Calculated properties

At the harmonic transition-state theory on rev-vdW-DF2 level, the decomposition of surface-bound N2H4 to surface-bound NH2NH and H on Mo(321) with 3.0 coadsorbed (CH3)3CN per nm² (1.67 nm² cell) (remark: this method missed its lab check on clean surfaces' barriers; the layer has a lower arrangement that the search missed; the search may have missed a lower arrangement of the layer) shows a log10(k_1/s⁻¹), forward step, T = 200 °C of 9.5, a log10(k_1/s⁻¹), forward step, T = 300 °C of 10.2 and a log10(k_1/s⁻¹), forward step, T = 400 °C of 10.7.

According to harmonic transition-state theory on RPBE//rev-vdW-DF2, the reaction NiCp(NO)* + H* → Ni(NO)* + CpH* on Al/Ni-terminated NiAl(110) precovered with 10.7 H per nm² (0.94 nm² cell) (remark: the layer rearranges into a higher form than its reference, and a lower one may exist; the path's real top is probably higher; the barrier may be too low, as DFT didn't follow the whole path; a lower path may have been missed; only an estimate, as no saddle converged; may be too fast, as any rise to the separated fragments isn't counted) has a log10 of the site-normalized forward rate constant in s⁻¹ at unit coverages, 200 °C of -1.5, a log10 of the site-normalized forward rate constant in s⁻¹ at unit coverages, 300 °C of 1.5 and a log10 of the site-normalized forward rate constant in s⁻¹ at unit coverages, 400 °C of 3.5.

According to harmonic transition-state theory on rev-vdW-DF2, the reaction Co(tmeda)Cl2* + O* → Co(CH3N(CH3)CH2CHN(CH3)CH3)Cl2* + OH* on Co(0001) (tmeda: tetramethylethylenediamine) (remark: this method missed its lab check on barriers; a bond is so stretched that an adsorbate may be little more than its pieces; the barrier may be far too high, as the path may not begin at the reactant's lowest pose; further bonds break past the saddle) has a log10 of the site-normalized forward rate constant in s⁻¹ at unit coverages, 200 °C of -11.9, a log10 of the site-normalized forward rate constant in s⁻¹ at unit coverages, 300 °C of -7.2 and a log10 of the site-normalized forward rate constant in s⁻¹ at unit coverages, 400 °C of -3.9.

According to harmonic transition-state theory on RPBE//rev-vdW-DF2, the surface reaction Al(CH3CH(CH2)CH3)3(ads) + NiCl2(ads) → Al(CH3CH(CH2)CH3)3Cl(ads) + NiCl(ads) on Al-terminated Ni2Al3(10-11) (remark: the barrier may be far too high, as the path may not begin at the reactant's lowest pose; only an estimate, as no saddle converged) has a log10 of the site-normalized forward rate constant in s⁻¹ at unit coverages, 200 °C of 5.2, a log10 of the site-normalized forward rate constant in s⁻¹ at unit coverages, 300 °C of 6.5, a log10 of the site-normalized forward rate constant in s⁻¹ at unit coverages, 400 °C of 7.4 and a 300 °C reverse rate constant per site at unit coverages, log10(k/s⁻¹) of 3.7.

According to harmonic transition-state theory on optB88-vdW//rev-vdW-DF2, the reaction CoCl2* → CoCl* + Cl* on Si-terminated CoSi2(111) precovered with 16.1 Si per nm² (1.12 nm² cell) (remark: the same calculation in rev-vdW-DF2 missed its lab check on clean surfaces' barriers; it may split as it lands) has a log10(k_1/s⁻¹), forward step, T = 200 °C of 4.6, a log10(k_1/s⁻¹), forward step, T = 300 °C of 6.1 and a log10(k_1/s⁻¹), forward step, T = 400 °C of 7.1.

At the harmonic transition-state theory on optB88-vdW//rev-vdW-DF2 level, the H-elimination step cyclo[C(CH2CH3)CH2CH2CH2CH]* → cyclo[C(CH2CH3)CH2CH2CHCH]* + H* on a RuAl(110) slab with Al/Ru termination (remark: the same calculation in rev-vdW-DF2 missed its lab check on barriers) shows a log10(k_1/s⁻¹), forward step, T = 200 °C of 9.7, a log10(k_1/s⁻¹), forward step, T = 300 °C of 10.3, a log10(k_1/s⁻¹), forward step, T = 400 °C of 10.8, a 300 °C reverse rate constant per site at unit coverages, log10(k/s⁻¹) of 6.7 and a log10 of the reaction probability per incident gas molecule at 300 °C of 0.0.

At the harmonic transition-state theory on r2SCAN+rVV10//rev-vdW-DF2 level, the reaction Sc(Me-amd)2* → Sc(Me-amd)* + Me-amd* on Sc/Si-terminated ScSi(010) (axes c < a < b) (Me-amd: N,N'-dimethylacetamidinate) (remark: the same calculation in rev-vdW-DF2 missed its lab check on barriers; the saddle has no imaginary mode on a rigid slab; the barrier may be too low, as DFT didn't follow the whole path; the saddle is mainly another motion than the bond's breaking) shows a log10(k_1/s⁻¹), forward step, T = 200 °C of -17.5, a log10(k_1/s⁻¹), forward step, T = 300 °C of -12.3, a log10(k_1/s⁻¹), forward step, T = 400 °C of -8.6 and a 300 °C reverse rate constant per site at unit coverages, log10(k/s⁻¹) of -2.7.

According to harmonic transition-state theory on RPBE//rev-vdW-DF2, the reaction Al(EtCp)Cl2* → AlCl2* + (EtCp)* on Al/Co-terminated CoAl(110) (remark: an adsorbate's ring lies on the surface, and has nearly left its metal; the program warned about an electronic state) has a log10(k_1/s⁻¹), forward step, T = 200 °C of 10.2, a log10(k_1/s⁻¹), forward step, T = 300 °C of 10.8 and a log10(k_1/s⁻¹), forward step, T = 400 °C of 11.2.